Calculated properties

Crystal & Symmetry & System & Method & Remark & Result \\
\hline
Bi$_{3}$Sb$_{3}$Se$_{4}$Te$_{5}$ & - & freestanding sheet & LAK & doubtful & EA 4.02 eV \\
trigonal GaBN$_{2}$ & P3m1 & (11$\bar{2}$0) slab, t$_{film}$ = 8.6 Å & HSE06@PBE & - & EA 2.68 eV \\
rhombohedral NaYbS$_{2}$ & R$\bar{3}$m & - & HSE06 & 4f levels left out & theoretical minimum direct energy gap 4.311 eV \\
trigonal ordered Sn$_{0.5}$Ge$_{0.5}$ & P$\bar{3}$m1 & - & r²SCAN & - & electronic DOS in a window of about ±0.4 eV centered on the Fermi energy 0.053 states/eV per atom \\